DFT results

## Pb3Cd2Te5 (space group C2/m)
PET-OMAD-S (machine-learned potential) results
lowest optical phonon frequency at Γ (imaginary shown as negative): 32.09 cm⁻¹

## In2GaAlO6 (space group Cm)
PBEsol results
calculated Eg: 1.7 eV

## In2Ga6P6SbAs (space group P1)
MACE-MPA-0 (machine-learned potential) results
K0: 70 GPa

## Cr2TaNbO8 (space group Imm2)
PBE+rVV10L+U results
magnetic moment: 0.5 μ_B/atom

## SiGe (space group C2/m), (001) facet, 13.4 Å slab, dangling bonds saturated with H
PBE0@PBE results
calculated Eg: 2.3 eV
observed: Si0.5Ge0.5 (alloy, amorphous): optical gap = 1.45 eV (film, hydrogenated a-Si,Ge:H, about 50 at.% Ge, glow discharge, Tauc plot)

## ZrSnS2Se2 (space group Pm), two-dimensional (2D) nanosheet, 3-layer
PBE+D3(BJ) results
mean nearest-neighbour (NN) spacing: 2.587 Å
distance between the outermost atomic planes: 15.14 Å
average layer spacing d_avg: 5.953 Å

## PdSeO3, neutral Se vacancy in a sheet, 20-atom cell
HSE06 results
remark: doubtful
calculated widest DOS gap near the Fermi level EF: 2.205 eV

## Ge3Si3N8 (space group Imm2), Sb on the Si site (6-fold site), 1/6 substitution
PBE results
remark: doubtful
substitution energy: 5.7 eV

## Nb2C (space group P-3m1), B on the C site, 1/9 substitution
PBE results
lattice parameter a: 3.139 Å
unit-cell parameter c: 4.995 Å
average nearest-neighbor distance at the 6-coordinate dopant site: 2.235 Å
ΔV_atom/V_atom: 0.493 %

## Mg2Zn, (001) film, about 10 Å thick ({0001} on the underlying hexagonal axes), with Cd for the outermost Mg
LDA results
remark: doubtful
average DOS within approximately ±0.2 eV of the Fermi level: 0.395 states/eV per atom

## MnTe (space group P-3m1), Zn on the Mn site, -3% biaxial strain in the (0001) plane, 1/18 doping
PBE results
average DOS within approximately ±0.4 eV of the Fermi level: 0.304 states/eV per atom
spin polarization P close to the Fermi level: 1.54 %
net magnetic moment of the simulation cell (spin only): 4.928 μB
largest single-site spin moment (m_max): 3.968 μB

## LaIrNiAs2 (space group P4/nmm), (100) facet, 4.4 Å thin film
r2SCAN results
average DOS within approximately ±0.2 eV of the Fermi level: 0.508 states/eV per atom

## beta-Li3N (space group P63/mmc), neutral Li-on-N antisite, 24-atom cell, Li-rich
PBEsol results
formation enthalpy: 5.1 eV

## rock-salt TiN (space group Fm-3m), neutral N interstitial, 32-atom cell
PBEsol results
average DOS within approximately ±0.4 eV of the Fermi level: 0.376 states/eV per atom

## wurtzite HgSe, (11-20) facet, 8.9 Å thin film
SCAN results
VBM depth below vacuum: 5.6 eV
observed: HgSe (F-43m): ionisation energy = 5.8 eV (photoelectric threshold)

## TaWMo2Si8 (space group Cmm2), (010) facet, 7.9 Å thin film
revPBE results
vacuum work function: 4.3 eV

## FeGa3 (space group P42/mnm), neutral Fe vacancy, 32-atom cell
revPBE results
remark: doubtful: the moment doesn't fit the electron count, so bands are partly filled on this k-mesh
net magnetic moment of the simulation cell (spin only): 1.474 μB
largest single-site spin moment (m_max): 0.803 μB

## AgHF2 (space group R-3m), (11-20) facet, 5.5 Å thin film
LDA results
electron affinity: 4.5 eV

## Al2AsP (space group Cm)
r2SCAN results
remark: doubtful: it includes the strain energy of another functional's geometry
E_f: -0.7 eV/atom

## ZrTiH4 (space group C2/m)
LAK results
remark: doubtful: the average over energy may be far from the value at the Fermi level itself, and can even change the other way
average DOS within approximately ±0.4 eV of the Fermi level: 0.316 states/eV per atom

## AlVC2 (space group P63mc), (10-10) surface, 14.2 Å film
HSE06 results
remark: doubtful: the step to a band edge, which was taken from another method's bands, may not hold here
calculated Eg: 0.4 eV

## Co2AgCu (space group Cm), (010) facet, 3.9 Å thin film
vdW-DF-cx results
calculated Eg: 0.0 eV

## cubic GaP, (110) facet, 5.8 Å thin film
HSE06@PBE results
calculated direct gap Eg,dir: 1.544 eV
observed: bulk GaP (F-43m): smallest direct gap = 2.76 eV (E0 transition)

## Li4Ag2PbBi (space group R3m)
PET-OMAD-S (machine-learned potential) results
elastic tensor component C44: 15.07 GPa
Poisson's ratio νH in the Hill approximation: 0.345
longitudinal sound speed in the polycrystalline material: 2.938 km/s
polycrystalline transverse sound velocity: 1.429 km/s
Debye characteristic temperature from elastic data: 180.5 K

## Se7S (space group Cm)
PBE+D3(BJ) results
average DOS within approximately ±0.4 eV of the Fermi level: 0.464 states/eV per atom
enthalpy of mixing ΔH_mix with respect to pure Pbam selenium and Pbam sulfur: 14.63 meV atom⁻¹

## cubic LuH2, (111) facet, 14.5 Å thin film
revPBE results
average DOS within approximately ±0.2 eV of the Fermi level: 0.160 states/eV per atom

## NbN (space group I41md), (110) facet, 7.1 Å thin film
LAK results
VBM depth below vacuum: 2.8 eV

## MnVO4 (space group Cmmm)
MACE-MPA-0 (machine-learned potential) results
average volume per atom: 11 Å3/atom

## LaIrP (space group I41md), (110) surface, 4.4 Å film
r2SCAN results
average DOS within approximately ±0.2 eV of the Fermi level: 0.564 states/eV per atom

## W3MoSi8 (space group Immm), (010) surface, 11.8 Å film
r2SCAN results
remark: doubtful: it includes the strain energy of another functional's geometry
γ_surf: 2.6 J/m2

## YSc4N5 (space group Immm)
SevenNet-l3i5+D3(BJ) (machine-learned potential) results
average volume per atom: 12 Å3/atom

## Al4AsP3O16 (space group I-4)
PBE+D3 results
mixing energy relative to AlAsO4 and AlPO4 in the I-4 structure: 1.872 meV atom⁻¹